[r²SCAN] VRhIrGa (I4̄m2): bulk modulus B = 247 GPa
[r²SCAN] CrP2O8 (C2/c): bulk modulus B = 38 GPa
[r²SCAN] MoPd₂Zn (P4/mmm): bulk modulus B = 197 GPa
[r²SCAN] CaTiIr2Al (I-4m2): bulk modulus B = 135 GPa
[r²SCAN] Y₃Mg₃Ir₂Zn (P6̄2m): bulk modulus B = 84 GPa
[r²SCAN+rVV10] BaSbSe₂F (P1̄): bulk modulus B = 27 GPa
[r²SCAN] Li₂NpN₂ (P3̄m1): bulk modulus B = 122 GPa
[r²SCAN] Pd₉AuAl₂ (P4/mmm): bulk modulus B = 180 GPa